Within HSE06 on r²SCAN geometries, an O atom (bonded to 3 Zn; 3.24 Å from the defect) at an O vacancy holding two H (charge +2; as one H on metal and a hydroxyl; the missing O was bonded to 2 In and 2 Zn; nearest metals Zn at 2.0 Å, In at 2.1 Å, In at 2.6 Å, Zn at 3.0 Å and Zn at 3.0 Å) in In-Zn-O in the amorphous phase (In:Zn at. ratio 1:2) (remark: such values missed their lab check; a learned potential made the glass) is found to have an oxygen-17 quadrupolar coupling C_Q of 4.76 MHz.
Within PBEsol ΔSCF on HSE06+D3(BJ) geometries, a W atom (bonded to 5 Se at 2.49 to 2.54 Å and 1 W at 3.09 Å; 2.5 Å from the defect's centre; 3.1 Å into the monolayer WSe2 from the interface) at a Se vacancy (charge -1; spin moment 1 μB; 1.6 Å into the monolayer WSe2 from the interface) in a stack of amorphous HfO2 on monolayer WSe2 (remark: atoms' shifts narrowly missed their lab check; one small model of the interface) is found to have an initial-state component of the W 4f CLS vs. the same atom in the defect-free cell of -0.62 eV and a final-state contribution to the W 4f core-level shift relative to the same atom without the defect of -0.04 eV.
Within r²SCAN on r²SCAN+rVV10 geometries, a surface O atom (bonded to Si, and to B of the adsorbate; 0.9 Å below the adsorbate-free surface's top heavy atom) beside reacted BF3 (split into BF2 (on O) and F (on Si)) on dried amorphous SiO2 surface with strained, exposed Si and a free OH density of 1.4 nm⁻² (coverage 0.69 per nm²) (remark: one small patch, and a learned potential made the glass; the surface is metastable, as it has a lower form; other products may be lower) is found to have a ground-state q_Bader(O) of -1.60 e and a Bader charge of O with the core hole (hole charge included) of -0.89 e.
Within HSE06+D3(BJ)//r²SCAN+rVV10, a 4-atom Pd cluster on hydroxylated α-Al2O3(0001), with 15.3 bridging OH per nm² (unreacted with the surface) (remark: the same calculation in r2SCAN+rVV10 missed its lab check; may include a change of the surface itself; a much lower form may have been missed; the flat form may be barely stable, or a saddle) is found to have an energy of the heaped or upright form less the flat-lying form of -2.32 eV.
Within rev-vdW-DF2, splitting of CH3C(O)CHC(O)O* into co-products CH3C(CH)O* and CO2* on the (111) face of copper is found to have a C–C distance at the transition state (breaking bond) of 2.09 Å, a TS imaginary mode frequency with a frozen slab (absolute value) of 275 cm^-1, a q_Bader(ads) at the TS of -1.05 e and a ZPE difference between transition state and initial state of -0.07 eV.
Within PBEsol (partly with r²SCAN force constants) + T-matrix and Boltzmann transport, a nitrogen interstitial (N_i) in diamond (carbon) (charge +1, no free-carrier scattering, 1e20 defects/cm³) (remark: the same calculation in r2SCAN missed its lab check on dopants that give free carriers; from a small supercell, whose images affect the defect strongly; the force constants are rough) is found to have a 300 K lattice thermal conductivity with phonon MFPs boundary-limited to 20 nm of 63.0 W m⁻¹ K⁻¹, a 300 K lattice thermal conductivity with phonon MFPs boundary-limited to 100 nm of 164 W m⁻¹ K⁻¹ and a 300 K lattice thermal conductivity with phonon MFPs boundary-limited to 1000 nm of 314 W m⁻¹ K⁻¹.
a single Mo adatom at a close-packed step, with In in every second site of its edge, of Mo(110) was studied in r²SCAN+rVV10 (remark: this method missed its lab check on metal adatoms; the slab's magnetism may be an artefact; the added element's arrangement is assumed; one such structure, met by chance), where its ΔE_ads relative to the free atom, after incorporation into or rearrangement of the surface equals -5.824 eV.
the unimolecular decomposition of PCl5(g) to PCl4(g) and Cl(g) was studied in CCSD(T)//ωB97X-D3(BJ) (remark: not checked against measurements), where its bond dissociation energy D_0 equals 2.38 eV.
Within PBEsol ΔSCF on r²SCAN+rVV10 geometries, a Hf atom (bonded to 3 N and 5 C, and to O of the surface) of intact adsorbed HfCp(NMe2)3 on amorphous InGaZnO4 with 6.9 OH per nm² (coverage 0.86 per nm²) (remark: not checked against measurements; one small patch, and a learned potential made the glass; the surface is metastable, as it has a lower form; less sure for a transition metal in a compound) is found to have a ΔBE(Hf 4f7/2) relative to Hf bonded to 3 N and 5 C in HfCp(NMe2)3(g) of 0.32 eV.
TiO2 (rutile phase, 8-f.u. supercell, 3 Ti replaced with Ce) (one quasi-random cell, stress-free, space group C2, the ideal rutile cell's axes a ≤ b) was studied in PBEsol on r²SCAN+rVV10 geometries (remark: this method missed its lab check), where its electronic dielectric constant along a equals 6.21, its relative permittivity at optical frequencies for E ∥ b equals 6.21 and its high-frequency relative permittivity parallel to the c axis equals 7.68.
AlI2/Al3Ta(110) (Al-terminated) was studied in RPBE//rev-vdW-DF2 (remark: the same calculation in rev-vdW-DF2 missed its lab check), where its formation energy, ΔE_form, using solid Al, HI gas and H2 gas as references equals -2.66 eV.
The etch step CH3Cl(g) → CH3 (on 1 O) + Cl (on 1 Zr) (CH3Cl breaking its C-Cl bond) on m-ZrO2(-111), clean surface (1.33 nm² cell) was studied in ωB97M-V//r²SCAN+rVV10 (remark: not checked against measurements), where its energy barrier from the adsorbed state equals 1.57 eV, its ETS − E_separated reactants equals 0.79 eV, its barrier height for the reverse reaction equals 2.36 eV and its largest cumulative energy rise between any state and a later one on the reaction pathway equals 1.57 eV.
Within r²SCAN-D4//ωB97X-D3(BJ), the gas-phase dissociation MoO2(NMe2) → MoO(NMe2) + O (remark: not checked against measurements) is found to have a bond dissociation energy D_0 of 6.83 eV.
Within LDA, tetragonal (P42/nmc) Hf0.5Zr0.5O2 with S on 6.25% of the anion sites (stress-free, one quasi-random Hf16Zr16O60S4 cell) (remark: not checked against measurements; the tetragonal cell is distorted, and is tetragonal only on average) is found to have a shortest edge length of the pseudo-cubic unit cell of 5.100 Å, a bpc (apc ≤ bpc ≤ cpc) of 5.117 Å and a longest edge of the pseudocubic cell of 5.197 Å.
A Zn atom (neighbours O at 1.86, 1.98, 2.03 and 2.08 Å; nearest metal Ga at 2.67 Å; 4.87 Å from the defect) at an O vacancy holding one H (charge 0; as H on metal; the missing O was bonded to 3 Ga; nearest metals Ga at 1.6 Å, Ga at 1.8 Å, Ga at 2.0 Å, Ga at 3.5 Å and Ga at 3.5 Å) in amorphous Ga-Zn oxide (Ga:Zn = 5:1) was studied in LAK on r²SCAN geometries (remark: not checked against measurements; a learned potential made the glass; the structure isn't a minimum in HSE06; the isotropic part lacks core polarization; this form is never the stable one in HSE06), where its ⁶⁷Zn isotropic hyperfine parameter A_iso equals 13.4 MHz, its smallest-magnitude principal value of the ⁶⁷Zn hyperfine tensor equals 12.5 MHz, its principal ⁶⁷Zn hyperfine coupling constant of intermediate magnitude equals 12.9 MHz and its largest-magnitude principal value of the ⁶⁷Zn hyperfine tensor equals 14.7 MHz.
CNH* dissociation into NH* and C* on the Al/Ni-terminated NiAl(110) surface was studied in rev-vdW-DF2, where its C-N separation at the saddle point for the dissociating bond equals 1.88 Å, its TS imaginary mode frequency with a frozen slab (absolute value) equals 398 cm^-1, its q_Bader(ads) at the TS equals -2.38 e and its ZPE difference between transition state and initial state equals -0.05 eV.
Within ωB97M-V/SMD//B3LYP-D4, neutral Si–Ge bond hydrolysis in Si(SiH3)2(OH)–GeH3 (SiGe cluster model) in water (3 further explicit waters, in pure water, direct path with no adduct) (remark: this method missed its lab check; ωB97M-V's barriers for Ge and SiGe are far above those from measured etch rates) is found to have a contribution of the gas-phase electronic energy to Δ‡G at T = 25 °C of 67.4 kJ mol⁻¹, a continuum solvation correction ΔΔG_solv to the free-energy barrier at 25 °C of -36.1 kJ mol⁻¹, a ZPE contribution to ΔG‡ at 25 °C of 0.8 kJ mol⁻¹, a thermal enthalpy term ΔH‡_therm of the Gibbs energy of activation at 25 °C of -0.5 kJ mol⁻¹ and an entropic contribution (−TΔS‡) to the Gibbs free energy of activation at 25 °C of 43.2 kJ mol⁻¹.
Within r²SCAN with HSE06 band edges + a hydrogenic model with r²SCAN's band mass, a magnesium atom occupying a gallium lattice site (Mg_Ga) in zinc-blende gallium monophosphide [F-43m] (in the growth that favours it most, with chemical potentials relative to the elements of -1.25 eV for Mg and -0.86 eV for Ga) (remark: not checked against measurements) is found to have a defect formation energy of the 0 charge state for EF at the valence band edge of 1.52 eV.
the reaction Ru(EtCp)(dmpd)* → Ru(CH3C(CH)CHC(CH2)CH3)(EtCp)* + H* on Ru(0001) precovered with 7.5 NH per nm² (1.59 nm² cell, dmpd: 2,4-dimethylpentadienyl) was studied in optB88-vdW//rev-vdW-DF2 (remark: the same calculation in rev-vdW-DF2 missed its lab check on clean surfaces' barriers; any barrier to entering the layer is left out), where its transition-state level on the energy profile, with the gas-phase reactant as zero equals -0.19 eV.
Within RPBE//rev-vdW-DF2, the bond-breaking step that turns adsorbed Hf(NH2)I into adsorbed Hf(NH)I plus hydrogen adatom on Hf/N-terminated HfN(100) (remark: the program warned about an electronic state; the barrier may be too low, as DFT didn't follow the whole path) is found to have an activation barrier relative to the adsorbed reactant of 0.81 eV.
A silicon interstitial (Si_i) in ordered Hf0.5Zr0.5O2 [P21] (an ordered alloy, with the pure elements as reservoirs) was studied in rev-vdW-DF2 with HSE06 band edges (remark: a lower state may be missing; an unsure finite-size correction; not checked against measurements), where its E_form (EF at midgap) equals 2.04 eV and its favoured charge state with the Fermi energy at the middle of the band gap equals 4 e.
Within r²SCAN+rVV10, the reaction Si-C + H2 → Si-H + H-C of one molecule with one Si-C bond in Si42C10O64 model of amorphous silicon oxycarbide containing 9 at.% carbon and no hydrogen (at one 1.89 Å bond picked as typical, with the attacked Si bonded to 2 O and 2 C, and the leaving C to 4 Si at angles of 84°, 103° and 112° to the bond) (remark: not checked against measurements; the glass is a bond-switching model) is found to have an energy of the pre-reaction complex relative to the gas-phase molecule and the bare glass of 0.23 eV.
SrTiO3 in the perovskite structure with 1 vacant Ti site and 2 vacant O sites for every 4 formula units (lowest arrangement found, stress-free, space group P1, pseudocubic axes a ≤ b ≤ c, single domain at 0 K and fixed strain) was studied in r²SCAN+rVV10 with PBEsol's Born charges and ε∞ (remark: this method missed its lab check; functionals disagree on whether it's polar; seems to include a switch that may be irreversible; the cell is polar, so this may be a frozen ferroelectric's response; omits the quantum motion that keeps real SrTiO3 non-polar), where its effective k value along c over ±1 MV/cm equals 126, its induced polarization P_ind at E = 1 MV/cm (along c, stiffer polarity) equals 3.58 μC/cm², its Wst at 1 MV/cm (along c, stiffer sense) equals 1.60 J/cm³, its field-induced polarisation along c at 1 MV/cm, softer sense equals 18.62 μC/cm² and its stored energy density at 1 MV/cm along c (softer field polarity) equals 1.75 J/cm³.
Within r²SCAN-D4//ωB97X-D3(BJ), the gas-phase oxidative addition Ir(CH2CHCH2)(CO)2 + SiH2Cl2 → IrH(CH2CHCH2)(SiHCl2)(CO)2 (remark: the same calculation in ωB97M-V missed its lab check on activation energies) is found to have an activation enthalpy at 298 K relative to the separated reactants on the singlet surface of -5.7 kJ mol⁻¹.
Within TASK, a twofold-coordinated O with a dangling bond (bonded to two Al) near the a-Al2O3/monolayer-MoS2 interface (1.2 Å into the amorphous Al2O3 from interface 1) (remark: one site in one model; the defect moves or rebonds away from this site; includes a wider rearrangement of the stack; not converged with the cell's size; its depth differs with its charge; the same calculation in HSE06 missed its lab check) is found to have a CTL (+1/-1) referenced to the VBM of single-layer MoS2 of 0.29 eV.
SrHfO3 perovskite with 2 Y on Sr sites and 1 strontium vacancy per 8 f.u. (lowest arrangement found, stress-free, space group Pm) was studied in r²SCAN+rVV10 (remark: not checked against measurements), where its O character of the VBM equals 0.94, its fraction of Hf character at the bottom of the conduction band equals 0.78, its fraction of Sr character at the bottom of the conduction band equals 0.10 and its fraction of O character at the bottom of the conduction band equals 0.08.
aqueous [Zn(NH2OH)2(H2O)4]²⁺ (octahedral, singlet, ligand bound by 1 O on N and 1 amine N, protonated at O on N and amine N; ligand, in any protonation state: hydroxylamine) was studied in ωB97M-V/SMD//B3LYP-D4 with no outer waters (remark: a structure keeps a stray imaginary mode), where its Wiberg bond order from Zn to the ligand's O on N equals 0.13, its Zn–N(amine) Wiberg bond index equals 0.16, its lowest Wiberg index between zinc and an aqua ligand equals 0.09 and its maximum Zn–OH₂ Wiberg bond index equals 0.11.
Within harmonic transition-state theory on rev-vdW-DF2, the reaction Co(Me-amd)* → Co(CH3NC(CH3)NCH2)* + H* on Co/Si-terminated CoSi2(110) (Me-amd: N,N'-dimethylacetamidinate) (remark: this method missed its lab check on barriers) is found to have a log10(kf/s⁻¹) at 200 °C of 5.6, a log10(kf/s⁻¹) at 300 °C of 6.9, a log10(kf/s⁻¹) at 400 °C of 7.8 and a log10 of the backward rate constant in site⁻¹ s⁻¹ at 300 °C and unit coverages of 7.0.
A Ti atom (bonded to 1 O at 1.90 Å and 6 N at 2.10 to 2.35 Å; bonded to the added O; 4.3 Å into the electrode from the electrode's outer plane) at interstitial O (3.2 Å into the electrode from the electrode's outer plane) in a stack of TiN(001)/amorphous Al2O3/TiN(001) with an excess of 5.2 O atoms nm⁻² was studied in r²SCAN ΔSCF (remark: atoms' shifts narrowly missed their lab check; one small model of the interface; the stack has a lower, rebuilt form), where its titanium 2p3/2 photoelectron binding energy Eb below the Fermi level, calibrated to one experimental reference line equals 455.32 eV and its Ti 2p binding energy shift with respect to the average peak position within the electrode without the defect equals 0.29 eV.
gaseous RhCl3⁺ (quartet, cation of: rhodium trichloride) was studied in ωB97X-D3(BJ) (remark: a ground state's spin is unsure), where its zero-point energy equals 0.107 eV.
the gas-phase dissociation SiMe2(NH2)2⁺ → SiMe(NH2)2⁺ + CH3 was studied in ωB97M-V//ωB97X-D3(BJ) (remark: not checked against measurements), where its dissociation energy at 0 K equals 0.84 eV.
An F atom (in F2N; bonded to N; one of 2 alike) of reacted NF3 (split into F2N (on Si) and F (on Si)) on H/Si(111) (1 ML, one H on each top Si) (coverage 0.87 per nm²) was studied in r²SCAN ΔSCF on r²SCAN+rVV10 geometries (remark: other products may be lower; less sure, as electrons probably drifted into a level that the hole pulls down), where its EB(F 1s) (adsorbate-free surface E_vac = 0, calibrated to one experimental line) equals 690.49 eV.